{"formula": "AlLi5Te4(100) surface", "sg": "P2_1/m", "xc": "DFT-r2SCAN", "surface energy γ [J m⁻²]": 0.24}
{"formula": "half-Heusler TiPtGe", "sg": "F-43m", "case": "(100) surface", "xc": "DFT-r2SCAN", "surface energy γ [J m⁻²]": 2.17}
{"formula": "Ag10LaBa(010) surface", "sg": "Pmmm", "xc": "DFT-r2SCAN", "surface energy γ [J m⁻²]": 0.84}
{"formula": "AlVNb2(211) surface", "sg": "Fm-3m", "xc": "r²SCAN+rVV10", "surface energy γ [J m⁻²]": 2.50}
{"formula": "CuSiB6(010) surface", "sg": "Cmce", "xc": "DFT-r2SCAN", "surface energy γ [J m⁻²]": 2.16}
{"formula": "AlAuZn2Te4(001) surface", "sg": "I-42m", "xc": "DFT-r2SCAN", "surface energy γ [J m⁻²]": 0.36}
{"formula": "TaTiAgO5(110) surface", "sg": "C2/m", "xc": "DFT-r2SCAN", "surface energy γ [J m⁻²]": 0.67}
{"formula": "MnS2C2N2(112) surface", "sg": "C2/m", "xc": "r²SCAN+rVV10", "surface energy γ [J m⁻²]": 0.19}
{"formula": "Sm3Ni3Sb4", "sg": "I-43d", "case": "(110) surface, no spin", "xc": "DFT-r2SCAN", "surface energy γ [J m⁻²]": 1.05}
{"formula": "Chevrel-phase Mo3Te4(10-11) surface", "xc": "DFT-r2SCAN", "surface energy γ [J m⁻²]": 0.27}
{"formula": "TbCsS2(10-17) surface", "sg": "R-3m", "xc": "r²SCAN+rVV10", "surface energy γ [J m⁻²]": 0.54}
{"formula": "Ti3CsO6(201) surface", "sg": "Cm", "xc": "DFT-r2SCAN", "remark": "may be polar", "surface energy γ [J m⁻²]": 0.57}
{"formula": "ZnSiSe2(100) surface", "sg": "Pnma", "xc": "r²SCAN+rVV10", "surface energy γ [J m⁻²]": 0.13}
{"formula": "CdI2-type MgCl2(0001) surface", "xc": "r²SCAN+rVV10", "surface energy γ [J m⁻²]": 0.10}
{"formula": "LiHfCu4", "sg": "F-43m", "case": "(100) surface", "xc": "DFT-r2SCAN", "surface energy γ [J m⁻²]": 1.54}
{"formula": "Ru2Ag2O7(111) surface", "sg": "Fd-3m", "xc": "DFT-r2SCAN", "surface energy γ [J m⁻²]": 0.96}